Computed values

* OH-terminated m-ZrO2(-111) (4.5 bridging OH nm⁻²), I atom (bonded to 2 Zr of the surface) of reacted SiH2I2 (split into SiH2 (on O and Zr), I (on Zr) and I (with no bond to the surface)), surface concentration Γ = 0.75 nm⁻²: PBEsol ΔSCF on r²SCAN+rVV10 geometries (remark: not checked against measurements; other products may be lower) I 3d5/2 core-level shift (CLS) from the line of I bound to Si in gas-phase SiH2I2 -3.06 eV
* bare Ru(0001), I atom (bonded to C, and to 3 Ru of the surface) of intact adsorbed EtI, coverage 0.99 per nm²: RPBE ΔSCF on r²SCAN+rVV10 geometries (remark: not checked against measurements; at best metastable, as a reacted form is lower) core-level I 3d5/2 binding-energy shift (relative to I bonded to C in gaseous EtI, after adding the adsorbate-free surface's work function) -0.83 eV
* amorphous Si3N4 with 4.3 NH2 and 4.3 NH per nm², I atom (in a molecule with no bond to the surface; accepting an H bond from N) of intact adsorbed SiH2I2, coverage 0.86 per nm²: r²SCAN ΔSCF on r²SCAN+rVV10 geometries (remark: not checked against measurements; one small patch, and a learned potential made the glass; the surface is metastable, as it has a lower form; partly dissociated, with a bond stretched by over 18%) I 3d5/2 core-level shift (CLS) from the line of I bound to Si in gas-phase SiH2I2 -4.49 eV, initial-state part of BE(I 3d5/2) − BE(3d5/2 of Si-bonded I in SiH2I2 gas) -3.16 eV, final-state component ΔE_final of the I 3d5/2 shift from I bonded to Si in SiH2I2 gas -1.33 eV
* bare Ir(111) surface, I atom (in HfI3; bonded to Hf, and to Ir of the surface; one of 3 alike) of reacted HfI4 (split into HfI3 (on Ir) and I (on Ir)), surface concentration Γ = 0.98 nm⁻²: r²SCAN ΔSCF on r²SCAN+rVV10 geometries (remark: not checked against measurements; other products may be lower) ΔBE(I 3d5/2) vs. I bonded to Hf in HfI4(g) (adsorbate-free surface work function Φ added) -1.34 eV, I 3d5/2 XPS shift due to initial-state effects, relative to Hf-bound I in HfI4 vapor, after adding the work function of the surface without adsorbate 1.06 eV, final-state effect on the I 3d5/2 core-electron binding energy shift from I bonded to Hf in gaseous HfI4, with energy scales aligned by adding the adsorbate-free surface's work function -2.40 eV
* bare, unpassivated (100) TiN, I atom (bonded to Hf, and to Ti of the surface; one of 4 alike) of intact adsorbed HfI4, surface concentration Γ = 0.86 nm⁻²: RPBE ΔSCF on r²SCAN+rVV10 geometries (remark: not checked against measurements) ΔBE(I 3d5/2) vs. I bonded to Hf in HfI4(g) (adsorbate-free surface work function Φ added) -3.37 eV
* amorphous Al2O3 with 7.2 OH groups/nm², I atom (bonded to Ti; accepting an H bond from O; one of 3 alike) of intact adsorbed TiI4, surface concentration Γ = 0.90 nm⁻²: PBEsol ΔSCF on r²SCAN+rVV10 geometries (remark: not checked against measurements; one small patch, and a learned potential made the glass; the surface is metastable, as it has a lower form; partly dissociated, with a bond stretched by over 18%; a bond of the surface opens) core-level I 3d5/2 binding-energy shift (relative to I bonded to Ti in gaseous titanium tetraiodide) -2.24 eV
* hydroxyl-covered monoclinic HfO2(-111) with OH densities of 2.3 nm⁻² (terminal) and 2.3 nm⁻² (bridging), I atom (in HfI2; bonded to Hf) of the adsorbed product of the step O-H* + O-HfI3* → (O)2HfI2* + HI (earlier: HfI4 binds at O-H and loses I as HI), surface concentration Γ = 0.76 nm⁻²: HSE06 ΔSCF on r²SCAN+rVV10 geometries (remark: not checked against measurements; the product may have lower forms) I 3d5/2 core-level shift (CLS) from the line of I bound to Hf in gas-phase HfI4 -2.15 eV
* Cl-terminated Si(100)-(2×1) (one Cl per dimer atom), I atom (in HfI3; bonded to Hf; one of 3 alike) of reacted HfI4 (split into ClHfI3 (with Cl from the slab, with no bond to the surface) and I (on Si)), surface concentration Γ = 0.85 nm⁻²: PBEsol ΔSCF on r²SCAN+rVV10 geometries (remark: not checked against measurements; other products may be lower) I 3d5/2 core-level shift (CLS) from the line of I bound to Hf in gas-phase HfI4 -0.93 eV
* bare, unpassivated (110) RuAl, I atom (in I3Ti; bonded to Ti, and to Al and 2 Ru of the surface) of reacted TiI4 (split into I3Ti (on Al and Ru) and I (on Al and Ru)), surface concentration Γ = 1.00 nm⁻²: r²SCAN ΔSCF on r²SCAN+rVV10 geometries (remark: not checked against measurements; other products may be lower) core-level I 3d5/2 binding-energy shift (relative to I bonded to Ti in gaseous titanium tetraiodide, after adding the adsorbate-free surface's work function) -1.56 eV, initial-state part of the I 3d5/2 shift (relative to I bonded to Ti in gaseous titanium tetraiodide, after adding the adsorbate-free surface's work function) 0.74 eV, final-state (screening) part of the I 3d5/2 shift (relative to I bonded to Ti in gaseous titanium tetraiodide, after adding the adsorbate-free surface's work function) -2.30 eV
* α-cristobalite SiO2(101) with 4.9 single silanols per nm², I atom (bonded to Zr; one of 4 alike) of intact adsorbed ZrI4, coverage 0.61 per nm²: r²SCAN ΔSCF on r²SCAN+rVV10 geometries (remark: not checked against measurements) I 3d5/2 core-level shift (CLS) from the line of I bound to Zr in gas-phase ZrI4 -1.09 eV, initial-state part of BE(I 3d5/2) − BE(3d5/2 of Zr-bonded I in ZrI4 gas) -0.48 eV, final-state component ΔE_final of the I 3d5/2 shift from I bonded to Zr in ZrI4 gas -0.61 eV
* bare NiAl(110), I atom (bonded to 2 Ni and 2 Al of the surface) of reacted TiI4 (split into I3Ti (on Ni) and I (on Al and Ni)), coverage 1.08 per nm²: RPBE ΔSCF on r²SCAN+rVV10 geometries (remark: not checked against measurements; other products may be lower) core-level I 3d5/2 binding-energy shift (relative to I bonded to Ti in gaseous titanium tetraiodide, after adding the adsorbate-free surface's work function) -1.51 eV
* adsorbate-free CoSi2(111) cut to expose an intact Si-Co-Si sandwich layer, I atom (bonded to Si, and to Co of the surface) of intact adsorbed SiH2I2, surface concentration Γ = 0.91 nm⁻²: RPBE ΔSCF on r²SCAN+rVV10 geometries (remark: not checked against measurements; at best metastable, as a reacted form is lower) ΔBE(I 3d5/2) vs. I bonded to Si in SiH2I2(g) (adsorbate-free surface work function Φ added) -1.08 eV
* bare Rh(111) surface, I atom (bonded to 3 Rh of the surface; one of 2 alike) of reacted SiH2I2 (split into SiH (on Rh), H (on Rh) and 2 × I (on Rh)), surface concentration Γ = 1.01 nm⁻²: PBEsol ΔSCF on r²SCAN+rVV10 geometries (remark: not checked against measurements; other products may be lower) ΔBE(I 3d5/2) vs. I bonded to Si in SiH2I2(g) (adsorbate-free surface work function Φ added) -1.57 eV
* pristine (001) facet of C54-type TiSi2, I atom (bonded to Hf, and to Ti of the surface; one of 4 alike) of intact adsorbed HfI4, surface concentration Γ = 0.64 nm⁻²: PBEsol ΔSCF on r²SCAN+rVV10 geometries (remark: not checked against measurements; the thin slab distorts; the surface is metastable, as it has a lower form) ΔBE(I 3d5/2) vs. I bonded to Hf in HfI4(g) (adsorbate-free surface work function Φ added) -2.68 eV
* bare Cu(111) surface, I atom (bonded to 4 F, and to Cu of the surface) of intact adsorbed IF5, surface concentration Γ = 1.14 nm⁻²: RPBE ΔSCF on r²SCAN+rVV10 geometries (remark: not checked against measurements; partly dissociated, with a bond stretched by over 18%) work-function-corrected I 3d5/2 binding energy shift vs. I with 5 bonded F neighbours in IF5 vapour (Φ of the adsorbate-free surface added) -6.00 eV
* bare amorphous InGaZnO4, I atom (bonded to Si, and to In of the surface) of intact adsorbed SiH2I2, coverage 0.86 per nm²: HSE06 ΔSCF on r²SCAN+rVV10 geometries (remark: not checked against measurements; one small patch, and a learned potential made the glass; at best metastable, as a reacted form is lower) I 3d5/2 core-level shift (CLS) from the line of I bound to Si in gas-phase SiH2I2 -0.30 eV
* 0.5 ML O(3-fold hollow)/Mo(110)-(2×1), I atom (bonded to Si, and to Mo of the surface) of intact adsorbed SiH2I2, surface concentration Γ = 0.89 nm⁻²: PBEsol ΔSCF on r²SCAN+rVV10 geometries (remark: not checked against measurements; at best metastable, as a reacted form is lower) ΔBE(I 3d5/2) vs. I bonded to Si in SiH2I2(g) (adsorbate-free surface work function Φ added) -1.00 eV
* bare cubic TaN(100), distorted, I atom (in H2ISi; bonded to Si, and to Ta of the surface) of reacted SiH2I2 (split into H2ISi (on Ta) and I (on Ta)), coverage 0.65 per nm²: RPBE ΔSCF on r²SCAN+rVV10 geometries (remark: not checked against measurements; the thin slab distorts; the surface is metastable, as it has a lower form; the slab is probably too thin, so it may be 0.4 eV off; other products may be lower) ΔBE(I 3d5/2) vs. I bonded to Si in SiH2I2(g) (adsorbate-free surface work function Φ added) -3.03 eV
* bare NiSi(010), in the setting Pnma, whose b is the shortest axis, I atom (bonded to Si of the surface) of reacted SiH2I2 (split into SiH2 (on Ni and Si), I (on Ni) and I (on Si)), coverage 0.89 per nm²: r²SCAN ΔSCF on r²SCAN+rVV10 geometries (remark: not checked against measurements; the thin slab distorts; the surface is metastable, as it has a lower form; other products may be lower) ΔBE(I 3d5/2) vs. I bonded to Si in SiH2I2(g) (adsorbate-free surface work function Φ added) -2.69 eV, I 3d5/2 XPS shift due to initial-state effects, relative to Si-bound I in SiH2I2 vapor, after adding the work function of the surface without adsorbate -0.04 eV, final-state effect on the I 3d5/2 core-electron binding energy shift from I bonded to Si in gaseous SiH2I2, with energy scales aligned by adding the adsorbate-free surface's work function -2.65 eV
* bare W(110) surface, I atom (bonded to Hf, and to 3 W of the surface; one of 2 alike) of intact adsorbed HfI4, surface concentration Γ = 0.88 nm⁻²: r²SCAN ΔSCF on r²SCAN+rVV10 geometries (remark: not checked against measurements; partly dissociated, with a bond stretched by over 18%) ΔBE(I 3d5/2) vs. I bonded to Hf in HfI4(g) (adsorbate-free surface work function Φ added) -0.89 eV, I 3d5/2 XPS shift due to initial-state effects, relative to Hf-bound I in HfI4 vapor, after adding the work function of the surface without adsorbate 1.71 eV, final-state effect on the I 3d5/2 core-electron binding energy shift from I bonded to Hf in gaseous HfI4, with energy scales aligned by adding the adsorbate-free surface's work function -2.60 eV
* bare Ge(100), with buckled dimers (p(2×2)), I atom (in H2ISi; bonded to Si, and to Ge of the surface) of reacted SiH2I2 (split into H2ISi (on Ge) and I (on Ge)), coverage 0.78 per nm²: HSE06 ΔSCF on r²SCAN+rVV10 geometries (remark: not checked against measurements; other products may be lower) I 3d5/2 core-level shift (CLS) from the line of I bound to Si in gas-phase SiH2I2 -1.34 eV